Computed values

tetragonal tungsten triselenide (P-42_1m) by GGA-PBE (remark: doubtful: it includes the strain energy of another functional's geometry) → total energy with respect to the P4/ncc structure 280.9 meV atom⁻¹